W2N in I41/amd, free-standing 0.48 nm diameter [001] nanowire, 12 atoms per repeat, as W8N4; r2SCAN meta-GGA (remark: magnetic here, unlike the bulk, perhaps spuriously; functionals differ widely on its moments; another spin state competes); maximum atomic magnetic moment 0.31 μ_B; minimum local magnetic moment (negative if antiparallel to the largest) -0.30 μ_B; net total of the atom-resolved magnetic moments (12-atom cell) 0.01 μ_B
cobalt aluminide in Pm-3m, no. 221, isolated [110] wire in vacuum, 1.91 nm in diameter,, wire stoichiometry Al51Co51, 102 atoms in the 1D unit cell; r2SCAN on rescaled PBEsol geometries; maximum atomic magnetic moment 1.70 μ_B; minimum local magnetic moment (negative if antiparallel to the largest) -1.70 μ_B; net total of the atom-resolved magnetic moments (102-atom cell) 0.57 μ_B